Calculated properties

Q: What does DFT (PBEsol) give for fcc chromium?
A: The density of states within about 0.2 eV of the Fermi energy is 1.768 states/eV per atom and the average Fermi velocity is 3.374 10⁵ m/s.

Q: What does DFT-LDA give for Cu2TlTe2 (space group I4/mmm) (+0.5% biaxial strain in the (001) plane)?
A: The density of states within about 0.2 eV of the Fermi energy is 0.356 states/eV per atom.

Task: estimate the DFT (PBEsol) result for Co2Ni2As3P (space group Pmm2) (at 20 GPa).
Answer: density of states within about 0.2 eV of the Fermi energy 0.539 states/eV per atom

Task: estimate the WC result for WCrB8 (space group C2/m, #12).
Answer: density of states within about 0.2 eV of the Fermi energy 0.108 states/eV per atom

Q: What does DFT (PBE) give for MnP-type WP (space group Pnma) (+0.5% uniaxial strain along [100])?
A: The density of states within about 0.2 eV of the Fermi energy is 0.421 states/eV per atom, the strain energy per atom is 0.274 meV/atom and the uniaxial stress σ (positive in tension) is 1.140 GPa.

Q: What does DFT (PBEsol) give for Li2ScTaS4 (space group P2/m, #10) (with the lattice vectors of Li2ScTaSe4)?
A: The density of states within about 0.2 eV of the Fermi energy is 0.454 states/eV per atom.

Task: estimate the LAK result for CdPbPF (space group P-6m2, #187).
Answer: density of states within about 0.2 eV of the Fermi energy 0.202 states/eV per atom and average Fermi velocity 6.663 10⁵ m/s

Task: estimate the DFT (PBEsol) result for Ru5Ir (space group R32) (-2% uniaxial strain along [11-20]).
Answer: density of states within about 0.2 eV of the Fermi energy 0.811 states/eV per atom, strain energy per atom 9.365 meV/atom and uniaxial stress σ (positive in tension) -11.37 GPa

Q: What does DFT (PBEsol) give for B5N3Sb2 (space group R3m, #160)?
A: The density of states within about 0.2 eV of the Fermi energy is 0.173 states/eV per atom.

Task: estimate the r2SCAN meta-GGA result for InGaSe2 (space group P4/mmm, #123).
Answer: density of states within about 0.2 eV of the Fermi energy 0.374 states/eV per atom

Task: estimate the DFT (PBEsol) result for TiTaC2 (space group R-3m, #166) (biaxial ε∥ = -0.5%, (0001) plane).
Answer: density of states within about 0.2 eV of the Fermi energy 0.294 states/eV per atom, average Fermi velocity 6.859 10⁵ m/s, strain energy per atom 1.024 meV/atom and mean in-plane stress (negative in compression) -3.147 GPa

Q: What does DFT (PBE) give for WTiS3Se (space group P3m1, #156)?
A: The density of states within about 0.2 eV of the Fermi energy is 0.277 states/eV per atom.

Q: What does DFT (PBEsol) give for indium (space group Im-3m, #229)?
A: The density of states within about 0.2 eV of the Fermi energy is 0.447 states/eV per atom, the average Fermi velocity is 15.28 10⁵ m/s, the C11 is 43.69 GPa, the C12 is 45.42 GPa and the C44 is 11.60 GPa.

Task: estimate the revPBE result for Lu6ZnSnC2 (space group P4/mmm, #123).
Answer: density of states within about 0.2 eV of the Fermi energy 0.360 states/eV per atom

Q: What does DFT (PBE) give for BiRuO3 (space group R3m, #160)?
A: The density of states within about 0.2 eV of the Fermi energy is 0.500 states/eV per atom, the spin polarisation near the Fermi level is -48.10 % and the maximum spin magnetic moment on a single atom is 0.541 μB.

Task: estimate the DFT-LDA result for Cd4SSe2Te (space group Pmm2, #25).
Answer: density of states within about 0.2 eV of the Fermi energy 0.227 states/eV per atom